Simulation summary

1. O vacancy with added S near the interface of SiO2 on the polar faces of 4H-SiC, 0.7 Å into the a-SiO2 from interface 2, (000-1) C face of 4H-SiC in contact with SiO2: r²SCAN (remark: one site in one model; the defect moves or rebonds away from this site; not checked against measurements) S binding energy at fixed charge state q = -2 (free-atom reference, positive = bound) 2.73 eV
2. Si dangling bond (backed by two O and one Si) with added S near the interface of SiO2 on Si(001) (model 2), at a depth of 0.9 Å in amorphous SiO2 from interface 1: HSE06 (remark: one site in one model; a nearby site is lower; a lower state of another sort isn't counted; the site was built around H, so may be tight; a lower structure may be missing; the passivant also bonds to other atoms; includes a wider rearrangement of the stack; its rebonding leaves an atom further out short of a bond; not checked against measurements) S binding energy at fixed charge state q = 0 (free-atom reference, positive = bound) 3.84 eV
3. V_O–S complex near the a-Al2O3/β-Ga2O3(-201) interface, at a depth of 1.1 Å in amorphous Al2O3 from interface 1: HISS (remark: one site in one model; not checked against measurements) S binding energy at fixed charge state q = +1 (free-atom reference, positive = bound) 3.50 eV, S binding energy at fixed charge state q = 0 (free-atom reference, positive = bound) 5.43 eV, binding energy (positive if bound) relative to a free S atom (Fermi level at the CBM of β-Ga2O3) 5.43 eV
4. O vacancy plus S close to the interface between monoclinic-phase HfO2(001) and amorphous SiO2, d = 0.2 Å from interface 1 into m-HfO2: HSE06 (remark: one site in one model; the defect moves or rebonds away from this site; includes a wider rearrangement of the stack; not checked against measurements) S binding energy at fixed charge state q = +2 (free-atom reference, positive = bound) 0.75 eV, S binding energy at fixed charge state q = +1 (free-atom reference, positive = bound) 4.18 eV, binding energy (positive if bound) relative to a free S atom (Fermi level at the VBM of monoclinic HfO2) 0.75 eV
5. defect complex of an oxygen vacancy and an added sulfur atom near the a-SiO2/a-InGaZnO4 heterointerface, at a depth of 3.3 Å in amorphous InGaZnO4 from interface 1: HISS (remark: one site in one model; includes a wider rearrangement of the stack; a lower structure may be missing; not checked against measurements) S binding energy at fixed charge state q = +2 (free-atom reference, positive = bound) 1.48 eV